{"compound": "IrAl", "space_group": "Pm-3m", "system": "F_i diffusion", "method": "PBEsol + harmonic transition-state theory on rescaled r2SCAN geometries and vibrations", "remark": "not checked against measurements; the real crystal is probably full of vacancies, unlike this ideal one; most of the impurity would be trapped at vacancies, so a measured diffusivity would be lower", "log₁₀ D (D in m²/s) at 100 °C": -11.7, "log₁₀ D (D in m²/s) at 400 °C": -9.6, "log₁₀ D (D in m²/s) at 800 °C": -8.6, "activation energy for diffusion from the Arrhenius slope at 400 °C [eV]": 0.35, "log₁₀ of the diffusivity prefactor in m²/s at 400 °C": -7.0}
{"compound": "Ta2C", "space_group": "P-3m1", "system": "H migration by the interstitial mechanism, no tunneling, in the fastest direction, within the (001) plane", "method": "RPBE + harmonic transition-state theory on rescaled r2SCAN geometries and vibrations", "remark": "not checked against measurements", "log₁₀ D (D in m²/s) at 100 °C": -11.8, "log₁₀ D (D in m²/s) at 400 °C": -9.4, "log₁₀ D (D in m²/s) at 800 °C": -8.2, "activation energy for diffusion from the Arrhenius slope at 400 °C [eV]": 0.41, "log₁₀ of the diffusivity prefactor in m²/s at 400 °C": -6.3}
{"compound": "platinum", "space_group": "Fm-3m", "system": "O_i diffusion", "method": "r2SCAN + harmonic transition-state theory", "remark": "this method missed its lab check on diffusivities; run without spin, though r2SCAN would give the crystal moments; most of the impurity would be trapped at vacancies, so a measured diffusivity would be lower", "log₁₀ D (D in m²/s) at 100 °C": -28.2, "log₁₀ D (D in m²/s) at 400 °C": -18.3, "log₁₀ D (D in m²/s) at 800 °C": -13.6, "activation energy for diffusion from the Arrhenius slope at 400 °C [eV]": 1.65, "log₁₀ of the diffusivity prefactor in m²/s at 400 °C": -5.9}
{"compound": "iridium monosilicide", "space_group": "Pnma", "system": "N_i diffusion, transport along [100], the axis of lowest mobility", "method": "PBEsol + harmonic transition-state theory on rescaled r2SCAN geometries and vibrations", "remark": "not checked against measurements; reaching this path from the most stable site may cost more", "log₁₀ D (D in m²/s) at 100 °C": -26.6, "log₁₀ D (D in m²/s) at 400 °C": -17.3, "log₁₀ D (D in m²/s) at 800 °C": -12.9, "activation energy for diffusion from the Arrhenius slope at 400 °C [eV]": 1.55, "log₁₀ of the diffusivity prefactor in m²/s at 400 °C": -5.7}
{"compound": "ruthenium", "space_group": "P63/mmc", "system": "Cl_i diffusion, direction of maximum diffusivity, only weakly anisotropic", "method": "RPBE + harmonic transition-state theory on rescaled r2SCAN geometries and vibrations", "remark": "not checked against measurements; the small cell strains the interstitial, raising its energy; the small cell strains the saddle, raising its energy; most of the impurity would be trapped at vacancies, so a measured diffusivity would be lower", "log₁₀ D (D in m²/s) at 100 °C": -17.5, "log₁₀ D (D in m²/s) at 400 °C": -12.6, "log₁₀ D (D in m²/s) at 800 °C": -10.3, "activation energy for diffusion from the Arrhenius slope at 400 °C [eV]": 0.81, "log₁₀ of the diffusivity prefactor in m²/s at 400 °C": -6.5}
{"compound": "osmium", "space_group": "P63/mmc", "system": "H_i diffusion, excluding tunneling effects, slowest principal axis of D, parallel to the (001) plane", "method": "PBEsol + harmonic transition-state theory on rescaled r2SCAN geometries and vibrations", "remark": "the same calculation in r2SCAN missed its lab check on activation energies", "log₁₀ D (D in m²/s) at 100 °C": -17.9, "log₁₀ D (D in m²/s) at 400 °C": -12.6, "log₁₀ D (D in m²/s) at 800 °C": -10.2, "activation energy for diffusion from the Arrhenius slope at 400 °C [eV]": 0.87, "log₁₀ of the diffusivity prefactor in m²/s at 400 °C": -6.1}
{"compound": "Ru2Al3", "space_group": "I4/mmm", "system": "F_i diffusion, transport along [001], the axis of lowest mobility", "method": "RPBE + harmonic transition-state theory on rescaled r2SCAN geometries and vibrations", "remark": "not checked against measurements; the barrier differs much at the rougher settings that chose the path; most of the impurity would be trapped at vacancies, so a measured diffusivity would be lower", "log₁₀ D (D in m²/s) at 100 °C": -34.7, "log₁₀ D (D in m²/s) at 400 °C": -22.3, "log₁₀ D (D in m²/s) at 800 °C": -16.5, "activation energy for diffusion from the Arrhenius slope at 400 °C [eV]": 2.07, "log₁₀ of the diffusivity prefactor in m²/s at 400 °C": -6.8}
{"compound": "an extra H atom in amorphous MoN", "system": "mean over cells, no tunneling", "method": "PBEsol + harmonic transition-state theory on rescaled r2SCAN geometries and vibrations", "remark": "not checked against measurements; an unconverged hop may be higher; for H in metallic glasses such barriers are mostly above the measured ones; a learned potential made the glass; may be off by several orders of magnitude", "log₁₀(D/m² s⁻¹) at 25 °C": -27.5, "log₁₀(D/m² s⁻¹) at 100 °C": -23.3, "log₁₀(D/m² s⁻¹) at 400 °C": -15.7}
{"compound": "additional B atom in a-MoN", "system": "mean across supercells, quantum tunneling not included", "method": "PBEsol + harmonic transition-state theory on rescaled r2SCAN geometries and vibrations", "remark": "not checked against measurements; the chain of hops may not join up in DFT; for H in metallic glasses such barriers are mostly above the measured ones; a learned potential made the glass; may be off by several orders of magnitude", "log₁₀(D/m² s⁻¹) at 25 °C": -51.3, "log₁₀(D/m² s⁻¹) at 100 °C": -42.3, "log₁₀(D/m² s⁻¹) at 400 °C": -26.4}
{"compound": "nickel", "space_group": "Fm-3m", "system": "H_i diffusion, ferromagnetic state, no tunneling correction", "method": "PBEsol + harmonic transition-state theory on rescaled RPBE geometries and vibrations", "remark": "the same calculation in RPBE missed its lab check on activation energies", "log₁₀ D (D in m²/s) at 100 °C": -13.5, "log₁₀ D (D in m²/s) at 400 °C": -10.2, "log₁₀ D (D in m²/s) at 800 °C": -8.8, "activation energy for diffusion from the Arrhenius slope at 400 °C [eV]": 0.53, "log₁₀ of the diffusivity prefactor in m²/s at 400 °C": -6.3}
{"compound": "additional C atom in a-Ta36Si14N50", "system": "mean across supercells, quantum tunneling not included", "method": "PBEsol + harmonic transition-state theory on rescaled r2SCAN geometries and vibrations", "remark": "not checked against measurements; the glass itself settled at a site, which makes this unsure; mostly host atoms move at a saddle, so the prefactor is poor; for H in metallic glasses such barriers are mostly above the measured ones; a learned potential made the glass; may be off by several orders of magnitude", "log₁₀(D/m² s⁻¹) at 25 °C": -53.9, "log₁₀(D/m² s⁻¹) at 100 °C": -44.4, "log₁₀(D/m² s⁻¹) at 400 °C": -27.6}
{"compound": "additional F atom in a-W2N", "system": "mean across supercells, quantum tunneling not included", "method": "RPBE + harmonic transition-state theory on rescaled r2SCAN geometries and vibrations", "remark": "not checked against measurements; the glass itself settled at a site, which makes this unsure; a most stable site has a host atom moved to another place, and a lower one may have been missed; a cell of the glass isn't fully settled; leaves out a cell with no converged saddle; for H in metallic glasses such barriers are mostly above the measured ones; a learned potential made the glass; may be off by several orders of magnitude", "log₁₀(D/m² s⁻¹) at 25 °C": -51.5, "log₁₀(D/m² s⁻¹) at 100 °C": -42.5, "log₁₀(D/m² s⁻¹) at 400 °C": -26.6}